1. iron(II) selenate (FeSeO4) (space group Cmcm): PBE+U lattice constant a 5.594 Å, lattice constant b 8.440 Å, lattice constant c 6.764 Å
2. CrCuSeTe (space group P3m1), +1.6% [0001] uniaxial strain: PBE net moment 0.76 μB/atom
3. GeSn3O4, isolated sheet: PBE ionization energy 5.17 eV
4. hexagonal close-packed molybdenum, at a pressure of 6 GPa: PBEsol density of states within about 0.2 eV of the Fermi level 1.248 states/eV per atom, mean Fermi velocity 5.314 10⁵ m/s
5. Cd5S3Se2 (space group R3m), biaxial ε_∥ = +2%, (0001) plane: r2SCAN lattice constant a 4.311 Å, lattice constant c 50.92 Å, density 4.962 g/cm³, mean distance to the nearest neighbour 2.580 Å, shortest distance from Cd to its first shell of neighbours 2.551 Å, longest distance from Cd to its first shell of neighbours 2.663 Å
6. Hf2NbTa2C5 (hafnium niobium tantalum carbide) (space group Imm2), +2.25% [100]/[001] shear strain: PBEsol (remark: doubtful: the k-mesh, or the interpolation on it, may be too coarse) density of states within about 0.2 eV of the Fermi level 0.309 states/eV per atom
7. ZrHfMo4N6 (zirconium hafnium molybdenum nitride) (space group P-3m1), -3% axial strain along [0001] at fixed cross-section: PBEsol mean distance to the nearest neighbour 2.158 Å, shortest distance from Hf to its first shell of neighbours 2.209 Å, longest distance from Hf to its first shell of neighbours 2.209 Å
8. LuBiAl2O6 (space group R3), +2.4% biaxial strain in the (0001) plane, other dimensions held: mBJ calculated smallest direct gap 3.932 eV